Task: estimate the PBEsol at r2SCAN's lattice result for a vacancy–silicon defect pair (V$_\text{P}$–Si$_\text{In}$) in InP (indium phosphide) (charge state +1, Cs symmetry).
Answer: mean distance from Si to 3 P neighbours (for the defect's Si, 64-site cell, one k-point) 2.293 Å